Computed values

When Al on Hf's site in Al3Hf in I4/mmm (D022 structure) is calculated with r2SCAN + dilute-defect thermodynamics (remark: not checked against measurements), the low-T effective defect formation energy, E_f^eff, for the on-stoichiometry crystal is 2.26 eV.

We ran r2SCAN + dilute-defect thermodynamics on antisite Rh on the Si sublattice in RhSi in P2_13 (remark: not checked against measurements) and found that its low-T effective defect formation energy, E_f^eff, for the on-stoichiometry crystal is 2.13 eV.

When antisite Cu on the Al sublattice in CuAl in C2/m (Al sublattice 4i, first neighbor Cu, first-neighbor distance 2.50 Å, cell choice β = 125°) is calculated with r2SCAN + dilute-defect thermodynamics (remark: not checked against measurements), the low-T effective defect formation energy, E_f^eff, for the on-stoichiometry crystal is 1.00 eV.

When antisite Pt on the Si sublattice in Pt2Si in I4/mmm is calculated with RPBE + dilute-defect thermodynamics (remark: not checked against measurements), the low-T effective defect formation energy, E_f^eff, for the on-stoichiometry crystal is 2.58 eV.